First-principles data

ordered Mg<sub>0.5</sub>Cd<sub>0.5</sub>Se (space group R3m), -3.6% strain along the [0001] axis, no transverse cell relaxation by hybrid DFT (HSE06) => mean distance to the nearest neighbour 2.561 Å, shortest distance from Cd to its first shell of neighbours 2.620 Å, longest distance from Cd to its first shell of neighbours 2.625 Å
PtGa (space group P6<sub>3</sub>/mmc), fixed PtSn cell by DFT (r2SCAN) => mean distance to the nearest neighbour 2.746 Å, mean distance from the Ga site to its 6 nearest neighbours 2.753 Å
BeCd<sub>3</sub>S<sub>4</sub> (space group P-43m), +1% (001) biaxial strain, out-of-plane dimension fixed by DFT (r2SCAN) => mean distance to the nearest neighbour 2.315 Å, shortest distance from Cd to its first shell of neighbours 2.552 Å, longest distance from Cd to its first shell of neighbours 2.555 Å
TiPtCuIn (space group F-43m), on the lattice of TiNiCuIn by DFT (r2SCAN) => mean distance to the nearest neighbour 2.653 Å, mean distance from the Pt site to its 8 nearest neighbours 2.653 Å
CdI2-type SiS<sub>2</sub> (space group P-3m1), +3% (0001) biaxial strain, out-of-plane dimension fixed by HSE06+D3 => mean distance to the nearest neighbour 2.322 Å, shortest distance from S to its first shell of neighbours 2.322 Å, longest distance from S to its first shell of neighbours 2.322 Å
Ti<sub>2</sub>Sn (space group I4/mmm), shear strain of +1.2% between the [001] and [100] directions by DFT (r2SCAN) => mean distance to the nearest neighbour 2.855 Å, shortest distance from Sn to its first shell of neighbours 2.890 Å, longest distance from Sn to its first shell of neighbours 2.993 Å
CoIn (space group Pm-3m), fixed RhIn cell by DFT (r2SCAN) => mean distance to the nearest neighbour 2.775 Å, mean distance from the Co site to its 8 nearest neighbours 2.775 Å
RbO<sub>2</sub>Cl (space group Cmcm), shear strain of +3.6% between the [001] and [100] directions by DFT (r2SCAN) => mean distance to the nearest neighbour 1.913 Å, shortest distance from Cl to its first shell of neighbours 1.573 Å, longest distance from Cl to its first shell of neighbours 1.573 Å
delafossite PdCoO2 (space group R-3m), +3.6% shear strain between [11-20] and [0001] by DFT (r2SCAN) => mean distance to the nearest neighbour 1.916 Å, shortest distance from Co to its first shell of neighbours 1.888 Å, longest distance from Co to its first shell of neighbours 1.898 Å
Cd2 Mg1 S1 Se1 Te1 (space group Cm, No. 8), +3% (001) biaxial strain, out-of-plane dimension fixed by hybrid DFT (HSE06) => mean distance to the nearest neighbour 2.617 Å, shortest distance from Mg to its first shell of neighbours 2.501 Å, longest distance from Mg to its first shell of neighbours 2.823 Å
ordered Mg<sub>0.4</sub>Cd<sub>0.6</sub>Se (space group R-3m), fixed Mg<sub>2</sub>Cd<sub>3</sub>S<sub>5</sub> cell by DFT (r2SCAN) => mean distance to the nearest neighbour 2.670 Å, mean distance from the Se site to its 6 nearest neighbours 2.681 Å
Tl2Ga3P3S3 (space group Pm), on the lattice of Tl2In3P3S3 by hybrid DFT (HSE06) => mean distance to the nearest neighbour 2.408 Å, mean distance from the Ga site to its 4 nearest neighbours 2.437 Å